Simulation summary

At the PET-OMat-S (machine-learned potential) level, monoclinic ordered HfSi₀.₇₅Ge₀.₂₅ in P2/m, monoclinic shows a Hill shear modulus of 40.01 GPa and a Young's modulus (Voigt–Reuss–Hill average) of 107.9 GPa. According to MACE-MPA-0 (machine-learned potential), orthorhombic TiHf₂NbSi₈ in Pmm2, orthorhombic has a Hill shear modulus of 101.8 GPa, a Young's modulus (Voigt–Reuss–Hill average) of 251.7 GPa, a VRH Poisson's ratio of 0.236, an aggregate compressional wave velocity VP of 6.728 km/s, a shear sound speed (polycrystalline) of 3.955 km/s and a Debye temperature from elastic constants of 525.0 K. At the MACE-MPA-0 (machine-learned potential) level, rhombohedral Hf₄WSi₅ in R3̄m, rhombohedral shows a Hill shear modulus of 45.77 GPa, a Young's modulus (Voigt–Reuss–Hill average) of 121.6 GPa, an elastic stiffness coefficient c11 of 170.0 GPa, an elastic stiffness coefficient c12 of 71.45 GPa, an elastic stiffness coefficient c13 of 106.8 GPa and an elastic stiffness coefficient c33 of 154.8 GPa. At the PBE+D3(BJ) level, antiperovskite Ca₃PbO shows a Hill shear modulus of 47.79 GPa, a Young's modulus (Voigt–Reuss–Hill average) of 110.8 GPa, an elastic stiffness coefficient c11 of 110.3 GPa, an elastic stiffness coefficient c12 of 26.20 GPa, an elastic stiffness coefficient c44 of 52.03 GPa and a VRH Poisson's ratio of 0.160. At the r2SCAN level, tetragonal PbSrSn₂O₆ in P4/mmm, tetragonal shows a Hill shear modulus of 97.12 GPa, a Young's modulus (Voigt–Reuss–Hill average) of 244.5 GPa and an energy relative to the I4̄2m phase of 26.96 meV/atom. According to MACE-MPA-0 (machine-learned potential), hexagonal AuAg₃In₂ in P6̄m2, hexagonal has a Hill shear modulus of 8.48 GPa, a Young's modulus (Voigt–Reuss–Hill average) of 24.47 GPa, an elastic stiffness coefficient c11 of 90.34 GPa, an elastic stiffness coefficient c12 of 81.35 GPa, an elastic stiffness coefficient c13 of 44.18 GPa and an elastic stiffness coefficient c33 of 117.9 GPa. According to PET-OMat-S (machine-learned potential), Mg4Cd4S5Se3 in R3m has a Hill shear modulus of 16.79 GPa, a Young's modulus (Voigt–Reuss–Hill average) of 45.30 GPa, an elastic stiffness coefficient c11 of 74.51 GPa, an elastic stiffness coefficient c12 of 41.83 GPa, an elastic stiffness coefficient c13 of 33.94 GPa and an elastic stiffness coefficient c33 of 81.16 GPa. According to SevenNet-0 (machine-learned potential), orthorhombic Ga₂SiO₅ in Pnma, orthorhombic has a Hill shear modulus of 60.15 GPa, a Young's modulus (Voigt–Reuss–Hill average) of 156.2 GPa, a VRH Poisson's ratio of 0.298, an aggregate compressional wave velocity VP of 6.913 km/s, a shear sound speed (polycrystalline) of 3.705 km/s and a Debye temperature from elastic constants of 542.2 K. At the WC level, Cu in Fm-3m (remark: doubtful) shows a Hill shear modulus of 60.13 GPa, a Young's modulus (Voigt–Reuss–Hill average) of 162.0 GPa, an elastic stiffness coefficient c11 of 217.8 GPa, an elastic stiffness coefficient c12 of 155.8 GPa, an elastic stiffness coefficient c44 of 93.51 GPa and a VRH Poisson's ratio of 0.347. When Cu (Fm-3m) is measured, the shear modulus is 46 GPa (298 K, annealed), the Young's modulus is 125 GPa (fcc, 298 K), the C11 is 168.3 GPa (single crystal, 298 K), the C12 is 122.5 GPa (fcc, single crystal, 298 K), the C44 is 75.3 GPa (fcc) and the Poisson's ratio is 0.33 (polycrystal, cast). According to PBEsol, CdZnS2 in P3m1 (on the lattice of CdZnSe2) has a Hill shear modulus of 22.83 GPa, a Young's modulus (Voigt–Reuss–Hill average) of 55.82 GPa, an elastic stiffness coefficient c11 of 63.05 GPa, an elastic stiffness coefficient c12 of 20.38 GPa and an elastic stiffness coefficient c13 of 14.02 GPa. According to SevenNet-0 (machine-learned potential), Sr2ZrNbO6 in C2/m has a Hill shear modulus of 56.56 GPa, a Young's modulus (Voigt–Reuss–Hill average) of 150.7 GPa, a VRH Poisson's ratio of 0.332, an aggregate compressional wave velocity VP of 6.451 km/s, a shear sound speed (polycrystalline) of 3.232 km/s and a Debye temperature from elastic constants of 448.2 K. According to MACE-MPA-0+D3(BJ) (machine-learned potential), rhombohedral In₂Ga₂AlSb₅ in R3m, rhombohedral has a Hill shear modulus of 21.27 GPa, a Young's modulus (Voigt–Reuss–Hill average) of 55.89 GPa, an elastic stiffness coefficient c11 of 84.33 GPa, an elastic stiffness coefficient c12 of 34.37 GPa, an elastic stiffness coefficient c13 of 29.62 GPa and an elastic stiffness coefficient c33 of 95.21 GPa. According to MACE-MPA-0 (machine-learned potential), WAg in Cmmm (remark: doubtful: it relaxed to a cell whose proportions differ from the given one's by over 8%) has a Hill shear modulus of 41.88 GPa and a Young's modulus (Voigt–Reuss–Hill average) of 117.5 GPa. According to SevenNet-l3i5 (machine-learned potential), trigonal NbSiC₂ in P3m1, trigonal has a Hill shear modulus of 56.57 GPa, a Young's modulus (Voigt–Reuss–Hill average) of 154.5 GPa, an elastic stiffness coefficient c11 of 291.9 GPa, an elastic stiffness coefficient c12 of 129.4 GPa, an elastic stiffness coefficient c13 of 143.2 GPa and an elastic stiffness coefficient c33 of 312.2 GPa. At the MACE-MPA-0 (machine-learned potential) level, orthorhombic Fe₄Co₃Ni in Cmmm, orthorhombic shows a Hill shear modulus of 87.67 GPa, a Young's modulus (Voigt–Reuss–Hill average) of 228.9 GPa, a VRH Poisson's ratio of 0.305, an aggregate compressional wave velocity VP of 6.194 km/s, a shear sound speed (polycrystalline) of 3.279 km/s and a Debye temperature from elastic constants of 480.9 K. At the PBEsol level, cubic aluminum fluoride (AlF₃) in Pm3̄m, cubic shows a Hill shear modulus of 79.50 GPa, a Young's modulus (Voigt–Reuss–Hill average) of 198.4 GPa, an elastic stiffness coefficient c11 of 314.5 GPa, an elastic stiffness coefficient c12 of 39.46 GPa and an elastic stiffness coefficient c44 of 54.16 GPa.